rhombohedral Pb3CdTe4 (space group R-3m); GGA-PBEsol; calculated Eg^dir 0.665 eV
hexagonal Ti4CdAlC2 (space group P-6m2); GGA-PBEsol; E_form -0.7 eV atom⁻¹
trigonal ReWS3Se (space group P3m1); LAK; spin polarisation near the Fermi level 84.83 %; maximum site-projected spin moment 1.084 μB
SnGe2Se2Te (space group P3m1), (11-20) surface, 8.3 Å film; r²SCAN; E_vac − E_VBM 5.0 eV
cubic MoAl12(001) (space group Im-3), film thickness 7.5 Å; GGA-PBEsol; N(E) within ~0.2 eV of EF 0.392 states/eV per atom
trigonal GeSiC(11-20) (space group P3m1), film thickness 8.3 Å; GGA-PBEsol; mean nearest-neighbour (NN) spacing 1.967 angstrom; geometric slab thickness excluding atomic radii 8.275 angstrom; minimum interatomic distance 1.805 angstrom
trigonal HgSe(10-10) (space group P3221), film thickness 4.9 Å; GGA-PBE; surface formation energy 0.4 J/m²
cubic WSBr (space group F-43m), point defect Re(W), substitution level 1/8; BLYP (remark: doubtful: it includes the strain energy of another functional's geometry); substitutional energy 1.1 eV
tetragonal LiAlSi (space group P4/nmm); GGA-PBE; N(E) within ~0.2 eV of EF 0.160 states/eV per atom
orthorhombic Si2N2O (space group Cmc21), point defect Ge(N), substitution level 1/16; GGA-PBE; a-axis lattice constant 9.006 angstrom; b 5.584 angstrom; c-axis lattice parameter 4.972 angstrom; mean dopant–neighbour distance over the 3 closest atoms 2.239 angstrom; relative variation of the volume per atom 2.622 %
Janus PtSSe (space group P3m1), sheet, 2 layers; LDA (remark: doubtful); electron affinity χ 5.6 eV
InAl3C3 (space group P-6m2), Sn substituting for In, 1 in 4; GGA-PBEsol; N(E) within ~0.4 eV of EF 0.275 states/eV per atom
zinc-blende InAs (space group F-43m), point defect V(In)[0], 32-atom cell, In-rich growth conditions; GGA-PBEsol (remark: doubtful: it includes the strain energy of another functional's geometry); E_form 3.8 eV
orthorhombic HfWO4 (space group Cmmm), point defect Ta(W), substitution level 1/4; r²SCAN; N(E) within ~0.4 eV of EF 0.487 states/eV per atom
rhombohedral InGaAl2P4(11-20) (space group R3m), film thickness 9.8 Å; r²SCAN; E_vac − E_VBM 5.7 eV
monoclinic Hf2Nb2CN3 (space group Pm), point defect Ta(Nb) (next to 2 C and 4 N), substitution level 1/8; GGA-PBEsol; a-axis lattice constant 5.471 angstrom; b 3.150 angstrom; c-axis lattice parameter 5.473 angstrom; mean dopant–neighbour distance over the 6 closest atoms 2.212 angstrom; relative variation of the volume per atom -0.098 %